DFT results

crystal  symmetry  case  theory  remark  result
TiWCo4Ag2  P-4m2, no. 115  -  DFT (PBEsol)  -  formation energy from the elements 0.19 eV atom⁻¹
ordered Ga0.2In0.6Al0.2N  R3m, no. 160  under uniaxial strain of -2.25% in the [11-20] direction  DFT (PBEsol)  -  strain energy 4.026 meV per atom; uniaxial stress σ (positive in tension) -4.245 GPa
MnNi5Ga6  Immm, no. 71  +2% (001) biaxial strain, out-of-plane dimension fixed  r2SCAN meta-GGA  not the ground state; doubtful: it relaxed to a cell whose proportions differ from the given one's by over 8%  theoretical E_gap 0.00 eV
NbTaInC  P-3m1, no. 164  lattice fixed to that of NbVInC  DFT (PBEsol)  -  incompressibility 255 GPa